amorphous Ni50Ta50 with one Ni atom replaced by Be (mean across local environments, one per site) was studied in RPBE on r2SCAN geometries (remark: not checked against measurements; a learned potential made the glass; only 2 sites gave a value), where its substitution energy relative to bulk Be and bulk Ni equals 0.15 eV.

Ga substituted for one N atom 4.8 Å below the N-terminated ε-TaN(10-11) surface was studied in rev-vdW-DF2 (remark: this method missed its lab check on pure metals), where its N→Ga substitution energy, Ga from gaseous GaH3 minus 3/2 H2, N to gaseous NH3 minus 3/2 H2 equals 5.67 eV.

Within rev-vdW-DF2, Mo in place of one Ti atom in the top plane of the Si/Ti-terminated C54-TiSi2(131) surface (axes a < b < c) (remark: this method missed its lab check on pure metals) is found to have a Mo_Ti defect formation energy with chemical potentials from solid Mo and solid Ti of 0.67 eV and a segregation energy ΔE_seg referenced to a like site 4.6 Å beneath the surface (negative values favour this site) of 0.44 eV.

P on Ti's site in amorphous Ti42Si8N50 (mean over sites) was studied in r²SCAN (remark: not checked against measurements; a learned potential made the glass), where its substitution energy relative to bulk P and bulk Ti equals 3.38 eV.